When F on O's site next to interstitial H in monoclinic HfO2 (P21/c) (on the O site with 3 Hf neighbours at a mean 2.08 Å, net spin 0 μB at charge 0 and 1 μB at charge -1) is calculated with DD-r2SCAN (remark: one charge is never the lowest (negative U)), the ΔQ in the one-dimensional configuration coordinate diagram (0/-1) is 2.50 amu^½ Å and the peak atomic displacement for the 0/-1 charge-state pair is 0.20 Å.